{"compound": "Nb2V2C3", "space_group": "C2/m", "method": "PET-MAD-S 1.6 (machine-learned potential)", "volume [Å³/atom]": 11.3}